First-principles data

Formula & System & Method & Remark & IAO partial charge on Ge in the ground state [e] \\
\hline
nitrided GeO2 on Ge(001) & Ge atom (bonded to 4 O at 1.73 to 1.76 Å; 1.4 Å into the amorphous GeO2 from the interface) in a stack & HSE06 & one small model of the interface & 1.64 \\